DFT results

Calculations on layered hexagonal (held flat) ZnO with Si on 4.17% of the cation sites and compensating vacancies on 4.17% of the cation sites (stress-free, one quasi-random Zn44Si2O48 cell) with DFT-r2SCAN (remark: not checked against measurements) yield a lattice constant a of 3.401 Å and a lattice constant c of 4.458 Å.
Calculations on Mg+Ge co-substituted rocksalt AlN (cation-site fractions: 25% Mg, 25% Ge) (zero external stress, random alloy modelled by one Al24Mg12Ge12N48 SQS) with DFT-PBEsol (remark: not checked against measurements) yield a lattice constant a of 4.143 Å.